Calculated properties

Crystal  Space group  System  experiment  Method  Remark  Result
Ge-Ge bond cleavage by HF in the germanium cluster model GeH2(GeH3)-GeH3 in water  -  6 further explicit waters, etchant at 1 mol/L, direct path with no adduct  -  B3LYP-D4/C-PCM  this method missed its lab check; ωB97M-V's barriers for Ge and SiGe are far above those from measured etch rates  ΔG at 25 °C from the lower to the upper of the two points defining the ωB97M-V barrier 166.5 kJ/mol
the reaction Mo(OH)Cl4* → MoCl4* + OH* on Mo/Si-terminated tetragonal MoSi2(110)  -  -  -  optB88-vdW//rev-vdW-DF2  this method puts whole depositions too far uphill  energy of reaction with all species adsorbed separately -0.34 eV
gaseous Te(NEtMe)2  -  name: bis(ethylmethylamido)tellurium  -  ωB97X-D3(BJ)  -  ZPE 6.053 eV
a-InGaZnO (In:Ga:Zn = 2:1:3)  -  O atom (neighbours Zn at 1.85 Å (which has 4 O), Zn at 1.91 Å (4 O), Zn at 1.94 Å (4 O); 3.01 Å from the defect) at an O vacancy holding one H (charge -1; as H on metal; the missing O was bonded to 2 In, 1 Ga and 1 Zn; nearest metals In at 2.0 Å, In at 2.2 Å, Zn at 2.5 Å, Ga at 3.0 Å and Zn at 3.1 Å)  -  r2SCAN ΔSCF  not checked against measurements; a learned potential made the glass; metals trap two of the electrons, and in HSE06 such forms are almost never as stable as charge +1; without the cell's charged background, about 0.2 eV higher per unit of positive charge  oxygen 1s core-level binding energy minus its mean value in the film without defects -0.61 eV
F diffusion along the coincidence interface of Ru(0001) with Si-terminated 3C-SiC(111)  -  matched at 4:3 surface cells, rotated by 30°, SiC strained by 1.4% and 1.4%  -  r2SCAN meta-GGA  this method missed its lab check; an idealized interface  interstitial F migration energy along [2-1-10] 0.98 eV; interstitial F migration energy along [01-10] 0.98 eV
Ru  P63/mmc  randomly placed Zn atoms on Ru sites, 3.1 per 100 lattice sites  -  DFT (PBEsol)  -  typical spacing from one zinc atom to the closest other zinc atom 3.71 angstrom; typical shortest Zn–Ru distance for each Zn atom 2.65 angstrom; typical spacing from one ruthenium atom to the closest other ruthenium atom 2.61 angstrom
an In vacancy near the interface of Al2O3 on In-terminated InP(001)  -  9.4 Å into the InP from interface 2, the lower cation-terminated (001) face of InP against Al2O3, at a site bonded to 4 P  -  r2SCAN meta-GGA  one site in one model; shallow levels aren't counted; the defect moves or rebonds away from this site  preferred charge state in the p-type limit (Fermi level at the InP VBM) 1 e; stable charge q at the InP conduction-band edge Fermi level position -3 e
alpha-Al2O3  -  Mg on the Al site (Mg_{Al}), net spin 2 μB at charge +1 and 1 μB at charge 0  -  HISS + one-dimensional multiphonon theory with HSE06 coupling  such values missed their lab check badly, and real capture can be far faster  direct nonradiative multiphonon hole capture cross section at room temperature, initial charge state 0 6.7e-17 cm²
CdTe  -  Ni on the Cd site (Ni_{Cd}), net spin 2 μB at charge 0 and 1 μB at charge -1  CdTe (F-43m): defect level below the conduction band = 0.92 eV (for Ni, deep acceptor, Cd site)  DD-r2SCAN  -  charge-state transition level (0/−) referenced to the VBM 1.40 eV; charge-state transition level (0/−) under the CBM 0.40 eV
interstitial Ir in amorphous Zr2Al2O7  -  charge +3, Fermi level at mid-gap, mean over cells' lowest sites  -  r2SCAN meta-GGA  not checked against measurements; a learned potential made the glass  solution energy with respect to elemental bulk Ir 4.16 eV; E_sol vs. isolated Ir atom -2.94 eV
gaseous BMe3(PMe3)  -  name: trimethyl(trimethylphosphine)boron  -  binary-encounter-Bethe (BEB) theory on Hartree-Fock orbitals with an ωB97M-V threshold  this method missed its lab check  maximum total EI cross section 23.3 Å²
reaction Ni(cyclo[C(CHCH3)CHCHCHCH])(EtCp)* → Ni(EtCp)* + cyclo[C(CHCH3)CHCHCHCH]* on Ni/Si-terminated NiSi(010) (axes b < a < c)  -  -  -  harmonic transition-state theory on rev-vdW-DF2  this method missed its lab check on barriers; an adsorbate's ring lies on the surface, and has nearly left its metal; the surface itself rearranges  log10 of the forward rate constant in s⁻¹ at 200 °C 10.4; log10 of the forward rate constant in s⁻¹ at 300 °C 11.1; log10 of the forward rate constant in s⁻¹ at 400 °C 11.6